Simulation summary

## Ca1 I3 Tl1 [Pm-3m]
DD-RSH-CAM with spin-orbit coupling results
calculated excess of the least direct gap over the band gap by DD-RSH-CAM: 0.40 eV

## CoO2 [Pnnm]
r2SCAN+U results
shear modulus: 152 GPa
Young's modulus: 378 GPa